Computed values

Formula	Symmetry	Functional	Formation energy [eV/atom]	experimental value
rhombohedral MgOHCl	R3m	rev-vdW-DF2	-1.94	MgOHCl (phase not stated): formation enthalpy = -799.2 kJ/mol, or -2.071 eV/atom (298 K)
triclinic Ti3K5O8	P-1	r2SCAN+rVV10	-2.57	-
hexagonal FeLiAs	P-62m	r2SCAN	-0.40	-
cubic AuFe2Mn	Fm-3m	r2SCAN	0.22	-
rhombohedral B6Se	R-3m	r2SCAN+rVV10	-0.10	-
TiFe2As	I4/mmm	PBE	-0.34	-
monoclinic Sc2SbS3Br3	P21/m	r2SCAN+D4	-1.54	-
L21 AlVNi2	-	PBE	-0.39	-
tetragonal RuCrSr2O5	I4mm	r2SCAN	-2.23	-
hexagonal Co6Mn6BP5	P-62m	r2SCAN	-0.55	-
Sm2CoCrO6	P21/c	r2SCAN	-2.88	-
trigonal Nb6Si2O11	P-3m1	r2SCAN	-2.56	-